{"compound": "the reaction Si2H6* → SiH3SiH2* + H* on Ru(0001) precovered with 1.9 acac per nm²", "system": "1.59 nm² cell, acac: acetylacetonate", "method": "rev-vdW-DF2", "remark": "not checked against measurements; an adsorbate has partly split; it may split as it lands; an adsorbed state may be short-lived", "ΔE_rxn (species adsorbed separately) [eV]": -0.11}
{"compound": "SiH4 on Mo(110) with 8.0 preadsorbed O atoms per nm²", "system": "simulation cell of 1.12 nm² in the surface plane", "method": "rev-vdW-DF2", "remark": "the layer rearranges into a higher form than its reference, and a lower one may exist; an adsorbed state may be short-lived; it may split as it lands", "nearest-neighbour Si_ads–Mo_surf distance [angstrom]": 2.53, "nearest-neighbour H_ads–Mo_surf distance [angstrom]": 1.82, "d_max(Si-H) within the adsorbate [angstrom]": 1.75}
{"compound": "the aqueous cleavage of the Zr-O bond of Zr(OH)3-OZr(OH)3 (a cluster model of ZrO2) by H3PO4", "system": "3 further explicit waters, etchant at 1 mol/L, a path on which the metal first binds the new group", "method": "LC-ωPBE-D3(BJ)/SMD//B3LYP-D4", "remark": "this method missed its lab check; no saddle was found, so a constrained structure stands in for it; includes the metal's uptake of water; the metal may hold too few waters; forms with a further bridge, which can be much lower, were left out", "Gibbs free energy of the fourth transition state (Zr-O bond cleavage) relative to the separated reactants at 25 °C [kJ mol⁻¹]": -73.8}
{"compound": "rutile (TiO2)", "system": "interstitial F atom (F(i)), at the chemical-potential limit giving the lowest formation energy, Δμ(F) = -2.72 eV (elemental reference)", "method": "r²SCAN with HSE06 band edges", "remark": "a lower state may be missing; not checked against measurements", "E_f(q = -1, EF = E_VBM) [eV]": 4.68}
{"compound": "P21/c Hf0.5Zr0.5O2 with 6.25% of the cations replaced by Ga, charge-balanced by O vacancies at 1.56% site concentration", "system": "stress-free, Hf15Zr15Ga2O63 SQS supercell, one configuration", "method": "r²SCAN", "remark": "not checked against measurements", "shortest pseudocubic lattice parameter [angstrom]": 5.135, "intermediate pseudocubic lattice parameter [angstrom]": 5.170, "longest pseudocubic lattice constant [angstrom]": 5.320}
{"compound": "an O vacancy near the interface of amorphous HfO2 on amorphous InGaZn4O7", "system": "0.6 Å into the amorphous InGaZn4O7 from interface 1, total charge +1, reaction: H in the O vacancy → the vacancy + H on a nearby anion", "method": "r²SCAN", "remark": "one path at one site in one model; only H's modes are counted; not checked against measurements", "zero-point vibrational energy (ZPVE) correction to the forward barrier height, with H [eV]": -0.084, "ZPE(TS) − ZPE(initial state), D isotope [eV]": -0.060, "ΔZPE‡_rev (H) [eV]": -0.127, "zero-point vibrational energy correction to the reverse activation barrier, deuterium isotope [eV]": -0.090, "change in reaction energy due to zero-point energy, for hydrogen [eV]": 0.043, "zero-point energy contribution to ΔE of reaction, with deuterium [eV]": 0.030}
{"compound": "amorphous SiO2 with 4.1 OH per nm²", "system": "reaction [C4H12NSi]* + Mo(CO)6 → [C4H12NSi]Mo(CO)5* + CO at a full inhibitor layer of bis(dimethylamino)dimethylsilane (bound by SiMe2(NMe2)2 + H* → SiC4H12N* + C2H7N; 2.1 per nm²), less one molecule per cell,, 1.45 nm² cell, gas at 10 Pa", "method": "transition-state theory on optB88-vdW//r²SCAN+rVV10", "remark": "not checked against measurements; an unconfirmed saddle; one patch of a glass that a learned potential made; the reference layer relaxed to a lower form; the slab has a lower form; with estimated vibrations", "log10 k_fwd (k_fwd in s⁻¹, adsorbed reactant) at 250 °C": -4.7}
{"compound": "a-Si3N4 with 4.3 NH2/nm² and 4.3 NH/nm²", "system": "etch step (*N)2(*NH)Si(NH2) + HF(g) + HF(g) → (*N)(*NH)SiF(NH2) + *NH + HF(g) (HF breaking the Si-N back bond (to *N), with a second HF as the proton's relay), reaction site: Si, initial bonds to N: 1.71, 1.71, 1.81 and 1.85 Å, bond broken: 1.81 Å, cell area: 1.16 nm²", "method": "r²SCAN+rVV10", "remark": "not checked against measurements; a better way to the gas may need less; its edge-sharing tetrahedra may be unusually reactive; one patch of a glass that a learned potential made; one site of one small amorphous model; the surface is metastable, as it has a lower form", "energy required to desorb the volatile reaction product [eV]": 0.59}
{"compound": "Si2N2O", "space_group": "Cmc21", "system": "Al on Si's site, in its lowest form at each charge", "method": "DD-r²SCAN", "remark": "the supercell may bias an open shell's anisotropy; not checked against measurements", "P_min (q = 0), lowest principal value of the elastic dipole tensor Pij (P > 0 for expansion) [eV]": 2.9, "median of the three elastic dipole tensor eigenvalues for the defect with charge 0 (positive when the crystal tends to expand) [eV]": 6.3, "largest principal value of the elastic dipole tensor in charge state 0 (positive for lattice expansion) [eV]": 8.9}
{"compound": "CaHfO3 perovskite", "system": "(001) epilayer with -2% biaxial strain, sp. gr. P21/m, pseudocubic a ≤ b", "method": "LDA", "remark": "the same calculation in r2SCAN+rVV10 missed its lab check; r2SCAN+rVV10 missed a lab check of how strain shifts anatase's soft mode", "soft-mode frequency along the a axis [cm^-1]": 200, "frequency of the soft mode polarized along b [cm^-1]": 79, "frequency of the c-polarised soft phonon [cm^-1]": 111, "fraction of the a-axis ionic permittivity due to the soft mode": 0.17, "soft-mode share of the b-axis lattice permittivity": 0.13, "soft-mode share of the c-axis lattice permittivity": 0.17}
{"compound": "pristine cobalt (0001) substrate", "system": "C atom (in C10H8Co; bonded to 2 C and Co, and to 2 Co of the surface; one of 2 alike) of reacted CoCp2 (split into C10H8Co (on Co) and 2 × H (on Co)), at a coverage of 1.19/nm²", "method": "RPBE ΔSCF on r²SCAN+rVV10 geometries", "remark": "its lab check passed, but had no case like this; other products may be lower", "binding energy of the C 1s photoemission line (zero at the Fermi level, calibrated using one measured line) [eV]": 284.21}
{"compound": "reaction Rh(cod)(Cp)* → Rh(cod)* + (Cp)* on Rh(111) precovered with 10.2 H per nm²", "system": "1.57 nm² cell, cod: 1,5-cyclooctadiene", "method": "rev-vdW-DF2", "remark": "this method missed its lab check on clean surfaces' barriers; any barrier to entering the layer is left out; the saddle is mainly another motion than the bond's breaking", "transition-state energy relative to the gas-phase reactant [eV]": -0.62}